Calculations on a freestanding sheet of CaFAt (space group P4/nmm, No. 129) (3 layers) with r2SCAN+D3(BJ) yield a VBM depth below vacuum of 6.0 eV.

Calculations on an Ag dopant on a Mo site in TaWMoP$_3$ (space group P$\bar{6}$m2, No. 187) (1 in 6) with HSE06 yield a D(E) averaged from about 0.4 eV below to about 0.4 eV above E$_F$ of 0.325 states/eV per atom.

With GW (G₀W₀@r2SCAN), we obtain for monoclinic LaTaO4 (space group P21/c) a calculated width of the largest electronic gap close to E$_F$ of 5.246 eV and a calculated E$_{gap}$ (HOMO-LUMO) of 5.246 eV.

Calculations on a (11$\bar{2}$0) thin film of SrCu (about 8 Å thick) with HSE06 yield a calculated E$_{gap}$ of 0.0 eV.

Calculations on P substituting for Te in Ir2AuTe4 (space group Fd-3m) (1 in 32) with r2SCAN+SOC (remark: doubtful: it includes the strain energy of another functional's geometry) yield an energy of substitution of 0.3 eV.

With PBEsol, we obtain for Cu substituting for Ni (site 2 of 4) in Co3PdNi4 (space group R3m) (25% Cu) a D(E) averaged from about 0.4 eV below to about 0.4 eV above E$_F$ of 1.123 states/eV per atom, a spin polarization around the Fermi energy of -60.74 %, a total spin moment per cell of 7.051 μB and a maximum site-projected spin moment of 1.808 μB.

With TASK, we obtain for a freestanding sheet of RhTeCl (space group C2/m, No. 12) (2 layers) a VBM depth below vacuum of 5.4 eV.

Calculations on a Pt dopant on an Ir site (site 1 of 3) in MgSc$_6$Ir$_5$ (space group C2/m, No. 12) (1 in 10) with r2SCAN yield an energy of substitution of -0.4 eV.

With r2SCAN, we obtain for a Cu dopant on a Zn site in La$_5$Zn$_2$Sn (space group I4/mcm, No. 140) (1 in 8) an energy of substitution of 0.4 eV.

With HSE06, we obtain for SrPtGa$_3$ (100) (space group I4mm, No. 107) (8.7 Å film) (remark: doubtful: it includes the strain energy of another functional's geometry) a surface energy per unit area of 0.9 J m-2.

With SCAN+rVV10, we obtain for a neutral Te monovacancy in KAcSeTe (space group R3m, No. 160) (28-atom cell, from the pure elements) (remark: doubtful: it includes the strain energy of another functional's geometry) an E$_f$ of 4.4 eV.

With PBEsol, we obtain for Be$_3$ZnCd$_2$Se$_3$Te$_3$ (space group P31m, No. 157) a mean atomic volume of 24 Å³/atom.

Calculations on Hf$_2$ZrNi (space group P4/mmm, No. 123) with LDA yield a D(E) averaged from about 0.2 eV below to about 0.2 eV above E$_F$ of 0.852 states/eV per atom and a Fermi velocity averaged over the Fermi surface of 3.192 10⁵ m/s.

Calculations on BaSrSi (100) (space group Pnma, No. 62) (16.8 Å film) with HSE06 yield a surface energy per unit area of 0.5 J m-2.

Calculations on a Li dopant on a Ru site in L12 NbRu$_3$ (space group Pm$\bar{3}$m, No. 221) (1 in 24) with r2SCAN yield an energy of substitution of 0.9 eV.

Calculations on a neutral Ga monovacancy in MgPd$_4$Zn$_2$Ga (space group P4/mmm, No. 123) (32-atom cell) with WC yield a D(E) averaged from about 0.4 eV below to about 0.4 eV above E$_F$ of 0.261 states/eV per atom.

With r2SCAN, we obtain for Ca$_2$Ir$_4$Ga$_3$Al (space group P$\bar{4}$m2, No. 115) a D(E) averaged from about 0.4 eV below to about 0.4 eV above E$_F$ of 0.378 states/eV per atom.

With PBEsol, we obtain for MnGa$_{12}$ (001) (space group Im$\bar{3}$, No. 204) (11.2 Å film) a net magnetic moment μ of 0.2 μB/atom.

Calculations on Y3RhPd2In2Sn (space group Amm2) with HSE12s yield a calculated E$_{gap}$ of 0.0 eV.

Calculations on As substituting for Fe in FeSi (space group Pm-3m) (1 in 16) with r2SCAN yield an energy of substitution of 5.9 eV.

Calculations on HfNb$_4$N$_5$ (space group I4/m, No. 87) with SevenNet-l3i5 (machine-learned potential) yield a formation energy from the elements of -1.1 eV atom⁻¹.

Calculations on Ge substituting for P in H3Sn2PCO3Cl2 (space group P-1) (1 in 4) with HISS yield a calculated width of the largest electronic gap close to E$_F$ of 2.928 eV, a calculated E$_{gap}$ (HOMO-LUMO) of 1.485 eV, a total spin moment per cell of 1 μB and a maximum site-projected spin moment of 0.215 μB.

Calculations on a Sn dopant on an Al site in SrGa$_2$Al (space group Pnma, No. 62) (1 in 8) with r2SCAN yield an energy of substitution of 0.0 eV.

Calculations on A15 Ta$_3$Sn with rSCAN (remark: doubtful: it includes the strain energy of another functional's geometry) yield a formation energy from the elements of -0.1 eV atom⁻¹.

With r2SCAN, we obtain for a neutral Zn monovacancy (site 3 of 3) in ordered Mg$_{0.5}$Zn$_{0.5}$Se (space group P3m1, No. 156) (36-atom cell, from the pure elements) an E$_f$ of 4.1 eV.

Calculations on Ta$_2$Ni$_5$ (space group C2/c, No. 15) with PBEsol yield a D(E) averaged from about 0.4 eV below to about 0.4 eV above E$_F$ of 0.838 states/eV per atom.

Calculations on Hf$_4$C$_2$AsSe (11$\bar{2}$0) (space group P$\bar{6}$m2, No. 187) (5.1 Å film) with rev-vdW-DF2 yield a work function Φ of 4.0 eV.

Calculations on ordered SnS$_{0.2}$Se$_{0.8}$ (space group I4/mmm, No. 139) with r2SCAN+rVV10 yield a mean atomic volume of 26 Å³/atom.

Calculations on W$_3$S$_5$Te (space group Cm, No. 8) with rev-vdW-DF2 yield a hole eff. mass (directional harmonic avg.) of 0.845 m_0.

With HSE06, we obtain for CaNi2Ga (space group P63/mmc) a D(E) averaged from about 0.2 eV below to about 0.2 eV above E$_F$ of 0.462 states/eV per atom.

With r2SCAN, we obtain for Y$_5$HfN$_6$ (space group C2/m, No. 12) a formation energy from the elements of -2.0 eV atom⁻¹.

With HISS, we obtain for Ti$_4$NiC$_2$ (space group Cmcm, No. 63) a D(E) averaged from about 0.4 eV below to about 0.4 eV above E$_F$ of 0.344 states/eV per atom.